adsorbate-free W(110), surface W atom (bonded to 10 W, and to 2 C and Mo of the adsorbate; 0.1 Å above the adsorbate-free surface's top heavy atom) beside intact adsorbed Mo(C6H6)2, adsorbed at an areal density of 0.88/nm²; r2SCAN on r2SCAN+rVV10 geometries (remark: partly dissociated, with a bond stretched by over 18%); W Bader charge (ground state) 0.37 e; Bader charge on core-ionised W, counting the hole's positive charge -0.23 e